DFT results

1. monoclinic ordered ReSe0.5Te1.5 in P21/m, #11: r2SCAN+D3(BJ) mean distance d_avg of the 8 nearest atoms from the Re site 2.718 Å